* In3Sb5O12 (I-43m): r2SCAN meta-GGA In 5s PDOS per atom integrated over occupied states 0.6, mean energy of the filled indium 5s states measured from the valence band edge -5.56 eV, In 5p PDOS per atom integrated over occupied states 0.7, mean energy of the filled indium 5p states measured from the valence band edge -3.90 eV, Sb 5s PDOS per atom integrated over occupied states 1.5, mean energy of the filled antimony 5s states measured from the valence band edge -6.16 eV
* Sn2Ag2La (P2_1/m): r2SCAN meta-GGA maximum ρλ over the transport axes 29.3 ×10⁻¹⁶ Ω m²
* AuPt2Zr (I4/mmm): r2SCAN meta-GGA absorptive part of the interband relative permittivity at 3 eV 19, absorptive part of the interband relative permittivity at 5 eV 12
* MoSr2BaN4 (Pmn2_1): r2SCAN shifted to the HSE06 gap photon energy at which the direct absorption coefficient reaches 1 μm⁻¹ 3.41 eV, calculated absorption onset relative to the band gap 0.24 eV, photon energy at which the direct absorption coefficient reaches 10 μm⁻¹ 3.67 eV, α_direct at λ = 589 nm 0.00 per μm, maximum theoretical PV efficiency for a 0.5-micrometer-thick absorber (direct absorption only) 1.9 %